DFT results

formula	symmetry	functional	reflectivity at 450 nm [%]	reflectivity at 550 nm [%]	reflectivity at 633 nm [%]	reflectivity at 650 nm [%]
Al$_2$AgTi	P4/mmm, no. 123	DFT-r2SCAN	49	51	55	55
Sc4Pd2InGa	R-3m	DFT-r2SCAN	37	36	36	36
Fe$_3$NbTi$_2$	P4/mmm, no. 123	DFT-r2SCAN	49	50	52	53
Ga$_5$RhTi	P4/mmm, no. 123	DFT-r2SCAN	48	53	50	49
AlIrLa	Pnma, no. 62	DFT-r2SCAN	50	50	52	53
CaPt2SnSi	P4/nmm	DFT-r2SCAN	52	61	65	66
Pd$_4$CoSc$_5$	P4/mmm, no. 123	DFT-r2SCAN	35	37	49	51
RhRuNbSc	F$\bar{4}$3m, no. 216	DFT-r2SCAN	49	49	50	51